Calculated properties

crystal & symmetry & case & functional & remark & result \\
\hline
CrCuTe$_{2}$ & R$\bar{3}$m & pressure: 8 GPa & SevenNet-0 (machine-learned potential) & doubtful: it relaxed to a cell whose proportions differ from the given one's by over 8% & average volume per atom 19.6 Å3/atom \\
Rb2NaFeH6 & P-3m1 & - & SevenNet-0 (machine-learned potential) & - & VRH shear modulus G 7.49 GPa; polycrystalline Young's modulus (Hill) 19.10 GPa; C11 21.28 GPa; C12 9.90 GPa; C13 5.11 GPa; C33 50.20 GPa \\